Simulation summary

When the TiNb<sub>5</sub>(100) surface in Cmmm (slab thickness = 4.6 Å) is calculated with r²SCAN, the surface energy is 2.15 J/m2.

We ran r²SCAN on the (111) surface of L12 MnPd3 in Pm-3m (8.9 Å film) (remark: doubtful: it includes the strain energy of another functional's geometry) and found that its surface energy is 1.47 J/m2.

When the Ti<sub>2</sub>TaGe(110) surface in P4/mmm (slab thickness = 9.4 Å) is calculated with r²SCAN+SOC, the surface energy is 1.92 J/m2.

When the ScCuSSe(110) surface in C2/m (slab thickness = 10.7 Å) is calculated with HSE, the surface energy is 0.61 J/m2.

When the Zr<sub>3</sub>Au<sub>3</sub>Cu<sub>2</sub>(10-10) surface in P-62m (slab thickness = 11.9 Å) is calculated with SOGGA (remark: doubtful: it includes the strain energy of another functional's geometry), the surface energy is 1.91 J/m2.

When the ordered RbCl<sub>0.8</sub>I<sub>0.2</sub>(100) surface in C2/m (slab thickness = 6.8 Å) is calculated with LAK (remark: doubtful: it includes the strain energy of another functional's geometry), the surface energy is 0.37 J/m2.

When the HfTiCu(110) surface in P4/nmm (slab thickness = 10.8 Å) is calculated with HISS (remark: doubtful: it includes the strain energy of another functional's geometry), the surface energy is 2.20 J/m2.

When the (111) surface of Mn3Rh in Pm-3m (8.2 Å film) is calculated with PET-OMat-S (machine-learned potential), the surface energy is 2.15 J/m2.